Calculated properties

ωB97M-V//PBE0-D3(BJ) run on gaseous MnCl finished: energy of the broken-symmetry quintet relative to the septet = 21.3 kJ/mol